Calculated properties

crystal	space group	functional	result
Na3H3Se2S	P3m1	r2SCAN meta-GGA	formation energy -0.74 eV/atom
LaTc3Si2	P6/mmm	r2SCAN meta-GGA	density 7.82 g/cm³; cohesive energy 5.74 eV/atom; states at Fermi level 1.027 per eV per atom